First-principles data

ordered InSe₀.₅S₀.₅ (space group R3m, no. 160) by LDA → harmonic mean of the directional hole effective masses 0.123 m₀, Hill shear modulus 16.73 GPa, Young's modulus E in the Hill approximation 42.76 GPa, stiffness matrix element C11 78.11 GPa, stiffness matrix element C12 26.28 GPa
ordered Ge₀.₅Si₀.₅O₂ (space group P321, no. 150), under uniaxial strain of +2% in the [0001] direction, other dimensions fixed by PET-MAD-S 1.6+D3(BJ) (machine-learned potential) → energy relative to the unstrained structure 4.377 meV/atom, tension-positive uniaxial stress 4.245 GPa
Y₂InN₃ (space group I4/mmm, no. 139) by PET-OMAD-S (machine-learned potential) (remark: without LO-TO splitting) → ω_max(Γ) 556 1/cm
T2-V₅B₂Si by GGA-PBE → maximum spin magnetic moment on a single atom 0.000 μ_B
spinel CuCo₂S₄, pressurized to 10 GPa by r²SCAN → lowest optical-branch frequency at the BZ center (negative for an imaginary mode) 151.1 1/cm
CrCdSTe (space group P3m1, no. 156), uniaxial strain ε = +1% along [11̄00] by r²SCAN → magnetic moment per atom 1.0 μB per atom
GeSn₄S₂Te₃ (space group I4mm, no. 107) by r²SCAN → lattice constant a 4.331 Å, lattice parameter c 30.99 Å, ρ 5.681 g cm⁻³, average nearest-neighbour interatomic distance 2.795 Å, shortest center-to-vertex distance in the Te coordination polyhedron 2.961 Å, distance from tellurium to the furthest atom in its first coordination sphere 3.713 Å
CaHfSb₂S₂ (space group P4mm, no. 99) by r²SCAN → heat of formation -1.1 eV/atom